{"compound": "Ru2Al3", "space_group": "#139", "system": "atomic site-swapping disorder, long-range order parameter 0.75, where 1 is ordered and 0 random", "method": "r2SCAN on PBEsol geometries", "remark": "run without spin, though such a defect may be magnetic", "rough share of the projected density of states at the Fermi level (on Al) [%]": 5, "rough share of the projected density of states at the Fermi level (on Ru) [%]": 95}
{"compound": "the gas-phase dissociative electron attachment e⁻ + (CF3CO)2O → CF3C(O)OC(O)CF2⁻ + F", "system": "parent molecule: trifluoroacetic anhydride", "method": "PBE0-D3(BJ)//ωB97X-D3(BJ)", "remark": "not checked against measurements", "thermochemical threshold energy at 0 K [eV]": 2.15}
{"compound": "monoclinic HfO2(001) after amination, with 3.8 bridging NH2 and 3.8 bridging OH per nm²", "system": "etch step *Hf + *OH + HBr(g) → *Hf-Br + H2O(g) (HBr turning OH into H2O), 1.06 nm² cell", "method": "HSE06-D3(BJ)//r2SCAN+rVV10", "remark": "not checked against measurements; other bonds change too; the surface is metastable, as it has a lower form", "reaction energy (from the separated reactants to the separated products) [eV]": 0.49, "reaction energy (from the separated reactants to the adsorbed products, before desorption) [eV]": -1.65, "desorption energy of the gaseous product [eV]": 2.14}
{"compound": "clean (0001)-oriented α-Al2O3 slab", "system": "ligand transfer O* + NbF5 → O-NbF4* + F*, which hands F to a top Al atom (originally bonded to 3 O), 1.37 nm² cell", "method": "transition-state theory on HSE06-D3(BJ)//r2SCAN+rVV10", "remark": "not checked against measurements; a higher saddle may lie on the way", "log10 of the rate constant of crossing the barrier in s⁻¹ (from the adsorbed state, 150 °C)": 12.0}
{"compound": "the aqueous oxidation of the Si-Si bond of SiH(OH)-SiH2 in the ring SiH(OH)(SiH2)4 (a cluster model of amorphous silicon) by HO2⁻", "system": "3 further explicit waters, etchant at 1 mol/L, multistep oxidation", "method": "ωB97M-V/C-PCM//B3LYP-D4", "remark": "this method missed its lab check", "Gibbs energy of the reactant complex relative to the separated reactants (25 °C) [kJ/mol]": -19.5, "Gibbs energy of the first transition state relative to the separated reactants (Si-O forms, 25 °C) [kJ/mol]": 5.7, "Gibbs energy of the intermediate relative to the separated reactants (adduct, 25 °C) [kJ/mol]": -15.6, "Gibbs energy of the second transition state relative to the separated reactants (Si-O forms, Si-Si breaks, O-O breaks and H transfer, 25 °C) [kJ/mol]": -2.2, "Gibbs energy of the product complex relative to the separated reactants (25 °C) [kJ/mol]": -541.9}
{"compound": "gas-phase insertion Pt(CH3)2(cod) + SiF2 → Pt(SiF2CH3)(CH3)(cod)", "system": "cod: 1,5-cyclooctadiene", "method": "ωB97M-V//ωB97X-D3(BJ)", "Eckart tunneling factor at the highest transition state (100 °C)": 1, "Eckart tunneling factor at the highest transition state (200 °C)": 1, "Eckart tunneling factor at the highest transition state (300 °C)": 1, "Eckart tunneling factor at the highest transition state (400 °C)": 1}
{"compound": "HCl/CoSi(100) with mixed Co/Si termination", "method": "RPBE//rev-vdW-DF2", "remark": "the same calculation in rev-vdW-DF2 missed its lab check", "adsorption energy (negative if bound) [eV]": -0.04}
{"compound": "interstitial H at the metastable form of the coincidence interface of Si-terminated NiSi2(111) with N-terminated TiN(111)", "system": "one solute atom per 0.88 nm², matched at 7:12 surface cells, rotated by 10.9°, TiN strained by -2.8% and -2.8%", "method": "r²SCAN", "remark": "not checked against measurements; an idealized interface, with no sites tried inside the TiN; the clean interface may be only metastable; the conductor would break within itself first; the fracture surfaces are metastable", "free-surface segregation energy from an interstitial site in bulk NiSi2 (negative if bound) (solute on the NiSi2 fracture surface) [eV]": -2.18}